First-principles data

1. In4GaAlAs6 in P3m1: PET-OMAD-S+D3(BJ) (machine-learned potential) polycrystalline shear modulus in the Voigt-Reuss-Hill approximation 27.16 GPa, aggregate Young's modulus Y (VRH) 71.22 GPa, C11 100.5 GPa, C12 49.91 GPa, C13 35.50 GPa, C33 123.6 GPa
2. Ba2AuN in R-3m: PBEsol polycrystalline shear modulus in the Voigt-Reuss-Hill approximation 18.64 GPa, aggregate Young's modulus Y (VRH) 48.82 GPa, C11 61.47 GPa, C12 30.22 GPa, C13 30.49 GPa